optB88-vdW on rev-vdW-DF2 geometries predicts that an ordered monolayer of the thiol C12H26S (R-SH → RS* + ½ H2, R = dodecyl) on clean copper (100) surface (packing density 5.26 molecules/nm², 2 per supercell) (remark: not checked against measurements; noisy by about 0.05 eV) has a work function of the uncoated surface of 4.85 eV.

optB88-vdW on rev-vdW-DF2 geometries predicts that an ordered monolayer of the phosphonic acid C6H7O3P (R-PO(OH)2 → RPO3H* + ½ H2, R = phenyl) on clean molybdenum (110) surface (packing density 4.77 molecules/nm², 2 per supercell) (remark: not checked against measurements; noisy by about 0.05 eV) has a work function of the uncoated surface of 4.85 eV.

optB88-vdW on rev-vdW-DF2 geometries predicts that an ordered monolayer of the thiol C11H25NS (R-SH → RS* + ½ H2, R = 11-aminoundecyl) on bare Au(111) (5.49 molecules per nm², 2 per cell) (remark: not checked against measurements; noisy by about 0.05 eV; without the herringbone reconstruction) has a work function of the uncoated surface of 5.49 eV.

optB88-vdW on rev-vdW-DF2 geometries predicts that an ordered monolayer of the phosphonic acid C4H11O3P (R-PO(OH)2 → RPO3H* + ½ H2, R = butyl) on clean TiN(100) surface (packing density 3.2 molecules/nm², 2 per supercell) (remark: not checked against measurements; noisy by about 0.05 eV) has a work function of the uncoated surface of 3.19 eV.

optB88-vdW on rev-vdW-DF2 geometries predicts that an ordered monolayer of the phosphonic acid C4H11O3P (R-PO(OH)2 → RPO3H* + ½ H2, R = butyl) on bare Co(0001) (3.17 molecules per nm², 1 per cell) (remark: not checked against measurements; noisy by about 0.05 eV) has a work function of the uncoated surface of 5.23 eV.

optB88-vdW on rev-vdW-DF2 geometries gives an ordered monolayer of the carboxylic acid C3H6O2 (R-COOH → RCOO* + ½ H2, R = ethyl) on clean ruthenium (0001) surface (packing density 4.54 molecules/nm², 2 per supercell) (remark: not checked against measurements; noisy by about 0.05 eV) a work function of the uncoated surface of 5.32 eV.

optB88-vdW on rev-vdW-DF2 geometries predicts that an ordered monolayer of the phosphonic acid C10H6F17O3P (R-PO(OH)2 → RPO3H* + ½ H2, R = 1H,1H,2H,2H-perfluorodecyl) on clean tungsten (110) surface (packing density 3.54 molecules/nm², 1 per supercell) (remark: not checked against measurements; noisy by about 0.05 eV) has a work function of the uncoated surface of 5.05 eV.

optB88-vdW on rev-vdW-DF2 geometries predicts that an ordered monolayer of the thiol C12H26S (R-SH → RS* + ½ H2, R = dodecyl) on clean silver (111) surface (packing density 5.56 molecules/nm², 2 per supercell) (remark: not checked against measurements; noisy by about 0.05 eV) has a work function of the uncoated surface of 4.79 eV.

optB88-vdW on rev-vdW-DF2 geometries predicts that an ordered monolayer of the thiol C12H26S (R-SH → RS* + ½ H2, R = dodecyl) on bare Ir(111) (4.49 molecules per nm², 2 per cell) (remark: not checked against measurements; noisy by about 0.05 eV) has a work function of the uncoated surface of 5.77 eV.

optB88-vdW on rev-vdW-DF2 geometries predicts that an ordered monolayer of the phosphonic acid C4H11O3P (R-PO(OH)2 → RPO3H* + ½ H2, R = butyl) on clean tantalum (110) surface (packing density 5.21 molecules/nm², 2 per supercell) (remark: not checked against measurements; noisy by about 0.05 eV) has a work function of the uncoated surface of 4.99 eV.